Formula & Space group & Functional & Result \\
\hline
TlSbO3 & Fd-3m & r²SCAN+rVV10 & crystallographic density D_x 8.41 g/cm^3; signed distance to the hull of all other phases (positive above) 49 meV/atom; cohesive energy (E_coh) 4.12 eV/atom \\
Sr2AgPBr2 & R-3m & r²SCAN+rVV10 & magnetization M 0.00 Bohr magnetons per atom \\